Calculated properties

When AgBSe2 in P-1 is calculated with r²SCAN+rVV10, the per-atom electron population of the occupied Ag(4d) states is 9.8, the mean energy of the filled silver 4d states measured from the valence band edge is -3.93 eV, the per-atom electron population of the occupied B(2p) states is 2.3, the per-atom electron population of the occupied Se(4p) states is 4.3 and the mean energy of the filled selenium 4p states measured from the valence band edge is -3.11 eV.
When Rb2SiCl5F in I4mm is calculated with r²SCAN+rVV10, the per-atom electron population of the occupied Rb(4p) states is 6.0, the mean energy of the filled rubidium 4p states measured from the valence band edge is -8.59 eV, the per-atom electron population of the occupied Si(3p) states is 1.1, the mean energy of the filled silicon 3p states measured from the valence band edge is -4.28 eV, the per-atom electron population of the occupied Cl(3p) states is 5.5 and the mean energy of the filled chlorine 3p states measured from the valence band edge is -1.59 eV.
When orthorhombic Ca5YGa6 in Immm, No. 71 is calculated with DFT-r2SCAN, the per-atom electron population of the occupied Y(4d) states is 2.2, the barycentre of the filled part of the Y 4d band referenced to the Fermi energy is -2.36 eV, the per-atom electron population of the occupied Ga(4s) states is 1.5, the barycentre of the filled part of the Ga 4s band referenced to the Fermi energy is -5.98 eV, the per-atom electron population of the occupied Ga(4p) states is 2.6 and the barycentre of the filled part of the Ga 4p band referenced to the Fermi energy is -1.62 eV.
We ran r²SCAN+rVV10 on orthorhombic Tl2HgCl4 in Pbam, No. 55 and found that its per-atom electron population of the occupied Tl(6s) states is 1.9, its mean energy of the filled thallium 6s states measured from the valence band edge is -3.16 eV, its per-atom electron population of the occupied Tl(6p) states is 0.8, its per-atom electron population of the occupied Hg(5d) states is 10, its mean energy of the filled mercury 5d states measured from the valence band edge is -5.52 eV and its per-atom electron population of the occupied Cl(3p) states is 5.5.
We ran r²SCAN+rVV10 on Cs2FeVS4 in Fddd and found that its per-atom electron population of the occupied Cs(5p) states is 6.0, its mean energy of the filled cesium 5p states measured from the valence band edge is -8.36 eV, its per-atom electron population of the occupied Fe(3d) states is 6.4, its mean energy of the filled iron 3d states measured from the valence band edge is -2.63 eV, its per-atom electron population of the occupied V(3d) states is 3.8 and its mean energy of the filled vanadium 3d states measured from the valence band edge is -2.48 eV.
When orthorhombic BaPt2In5 in Immm, No. 71 is calculated with DFT-r2SCAN, the per-atom electron population of the occupied Ba(5p) states is 6.0, the barycentre of the filled part of the Ba 5p band referenced to the Fermi energy is -13.79 eV, the per-atom electron population of the occupied Pt(5d) states is 9.1, the barycentre of the filled part of the Pt 5d band referenced to the Fermi energy is -3.38 eV, the per-atom electron population of the occupied In(5s) states is 1.2 and the barycentre of the filled part of the In 5s band referenced to the Fermi energy is -5.66 eV.
We ran DFT-r2SCAN on Li3Zn(CO3)(PO4) in P21 and found that its per-atom electron population of the occupied Zn(3d) states is 10, its mean energy of the filled zinc 3d states measured from the valence band edge is -4.13 eV, its per-atom electron population of the occupied C(2p) states is 1.4, its mean energy of the filled carbon 2p states measured from the valence band edge is -6.27 eV, its per-atom electron population of the occupied P(3p) states is 1.1 and its mean energy of the filled phosphorus 3p states measured from the valence band edge is -5.28 eV.
When Al5Se8 in F-43m is calculated with DFT-r2SCAN, the per-atom electron population of the occupied Al(3p) states is 1.7, the per-atom electron population of the occupied Se(4p) states is 4.5 and the barycentre of the filled part of the Se 4p band referenced to the Fermi energy is -2.34 eV.
We ran r²SCAN+rVV10 on rhombohedral Tl2HgHfCl6 in R3, No. 146 and found that its per-atom electron population of the occupied Cl(3p) states is 5.4 and its mean energy of the filled chlorine 3p states measured from the valence band edge is -2.01 eV.
We ran DFT-r2SCAN on monoclinic Li3LaCe2S6 in C2/m, No. 12 and found that its per-atom electron population of the occupied La(5d) states is 1.7, its per-atom electron population of the occupied La(4f) states is 0.2, its mean energy of the filled lanthanum 4f states measured from the valence band edge is -2.70 eV, its per-atom electron population of the occupied Ce(5d) states is 1.7, its per-atom electron population of the occupied Ce(4f) states is 1.2 and its mean energy of the filled cerium 4f states measured from the valence band edge is -0.36 eV.
We ran r²SCAN+rVV10 on orthorhombic C3H5KN2O5 in Pnnm, No. 58 and found that its per-atom electron population of the occupied N(2p) states is 4.0, its mean energy of the filled nitrogen 2p states measured from the valence band edge is -5.29 eV, its per-atom electron population of the occupied H(1s) states is 0.4 and its mean energy of the filled hydrogen 1s states measured from the valence band edge is -7.30 eV.
When orthorhombic Zr6Co2Rh in Immm, No. 71 is calculated with DFT-r2SCAN, the per-atom electron population of the occupied Zr(4d) states is 3.1, the barycentre of the filled part of the Zr 4d band referenced to the Fermi energy is -1.98 eV, the per-atom electron population of the occupied Co(3d) states is 7.9, the barycentre of the filled part of the Co 3d band referenced to the Fermi energy is -2.13 eV, the per-atom electron population of the occupied Rh(4d) states is 8.3 and the barycentre of the filled part of the Rh 4d band referenced to the Fermi energy is -2.94 eV.
We ran DFT-r2SCAN on monoclinic Th2CoSi2 in C2/m, No. 12 and found that its per-atom electron population of the occupied Th(6d) states is 2.9, its barycentre of the filled part of the Th 6d band referenced to the Fermi energy is -2.34 eV, its per-atom electron population of the occupied Th(5f) states is 0.5, its barycentre of the filled part of the Th 5f band referenced to the Fermi energy is -1.56 eV, its per-atom electron population of the occupied Co(3d) states is 7.9 and its barycentre of the filled part of the Co 3d band referenced to the Fermi energy is -1.79 eV.
We ran DFT-r2SCAN on Y6Cu8P8O3 in C222 and found that its per-atom electron population of the occupied O(2p) states is 4.9 and its barycentre of the filled part of the O 2p band referenced to the Fermi energy is -4.68 eV.
We ran DFT-r2SCAN on cubic NiPSe in P2_13, No. 198 and found that its per-atom electron population of the occupied Ni(3d) states is 8.7, its barycentre of the filled part of the Ni 3d band referenced to the Fermi energy is -2.80 eV, its per-atom electron population of the occupied P(3p) states is 3.4, its barycentre of the filled part of the P 3p band referenced to the Fermi energy is -4.36 eV, its per-atom electron population of the occupied Se(4p) states is 4.3 and its barycentre of the filled part of the Se 4p band referenced to the Fermi energy is -4.58 eV.
When hexagonal Hf3NiAl3Ge2 in P-62m, No. 189 is calculated with DFT-r2SCAN, the per-atom electron population of the occupied Hf(5d) states is 3.2, the barycentre of the filled part of the Hf 5d band referenced to the Fermi energy is -2.69 eV, the per-atom electron population of the occupied Ni(3d) states is 8.9, the barycentre of the filled part of the Ni 3d band referenced to the Fermi energy is -2.66 eV, the per-atom electron population of the occupied Al(3p) states is 2.2 and the barycentre of the filled part of the Al 3p band referenced to the Fermi energy is -4.15 eV.
We ran DFT-r2SCAN on orthorhombic Y2CoP in Amm2, No. 38 and found that its per-atom electron population of the occupied Y(4d) states is 2.1, its barycentre of the filled part of the Y 4d band referenced to the Fermi energy is -2.30 eV, its per-atom electron population of the occupied Co(3d) states is 7.8, its barycentre of the filled part of the Co 3d band referenced to the Fermi energy is -2.08 eV, its per-atom electron population of the occupied P(3p) states is 4.0 and its barycentre of the filled part of the P 3p band referenced to the Fermi energy is -3.71 eV.
We ran DFT-r2SCAN on CaLaAl3O7 in P21 and found that its per-atom electron population of the occupied La(5d) states is 1.1, its mean energy of the filled lanthanum 5d states measured from the valence band edge is -2.12 eV, its per-atom electron population of the occupied La(4f) states is 0.2, its mean energy of the filled lanthanum 4f states measured from the valence band edge is -1.29 eV, its per-atom electron population of the occupied Al(3p) states is 0.7 and its mean energy of the filled aluminum 3p states measured from the valence band edge is -2.83 eV.
When FeIrGa in P-62m is calculated with DFT-r2SCAN, the per-atom electron population of the occupied Fe(3d) states is 6.5, the barycentre of the filled part of the Fe 3d band referenced to the Fermi energy is -3.50 eV, the per-atom electron population of the occupied Ir(5d) states is 8.1, the barycentre of the filled part of the Ir 5d band referenced to the Fermi energy is -3.24 eV, the per-atom electron population of the occupied Ga(4s) states is 1.2 and the barycentre of the filled part of the Ga 4s band referenced to the Fermi energy is -7.56 eV.
We ran DFT-r2SCAN on hexagonal Sc3PdCu2In3 in P-62m, No. 189 and found that its per-atom electron population of the occupied In(5s) states is 1.2, its barycentre of the filled part of the In 5s band referenced to the Fermi energy is -6.04 eV, its per-atom electron population of the occupied In(5p) states is 2.6 and its barycentre of the filled part of the In 5p band referenced to the Fermi energy is -2.57 eV.
When tetragonal KNaWO2F4 in P4/nmm, No. 129 is calculated with DFT-r2SCAN, the per-atom electron population of the occupied F(2p) states is 5.6 and the mean energy of the filled fluorine 2p states measured from the valence band edge is -4.40 eV.
We ran r²SCAN+rVV10 on monoclinic Ba4AuI2Cl in P2/m, No. 10 and found that its per-atom electron population of the occupied Ba(5p) states is 6.0, its barycentre of the filled part of the Ba 5p band referenced to the Fermi energy is -14.76 eV, its per-atom electron population of the occupied Au(5d) states is 9.8, its barycentre of the filled part of the Au 5d band referenced to the Fermi energy is -4.71 eV, its per-atom electron population of the occupied I(5p) states is 5.7 and its barycentre of the filled part of the I 5p band referenced to the Fermi energy is -5.30 eV.
We ran DFT-r2SCAN on trigonal K3LiCu2F9 in P-3m1, No. 164 and found that its per-atom electron population of the occupied K(3p) states is 6.0, its mean energy of the filled potassium 3p states measured from the valence band edge is -11.08 eV, its per-atom electron population of the occupied Cu(3d) states is 8.9, its mean energy of the filled copper 3d states measured from the valence band edge is -3.39 eV, its per-atom electron population of the occupied F(2p) states is 5.7 and its mean energy of the filled fluorine 2p states measured from the valence band edge is -3.35 eV.
We ran DFT-r2SCAN on tetragonal Sr2Mn3Bi2O2 in I4/mmm, No. 139 and found that its per-atom electron population of the occupied O(2p) states is 5.3 and its barycentre of the filled part of the O 2p band referenced to the Fermi energy is -4.66 eV.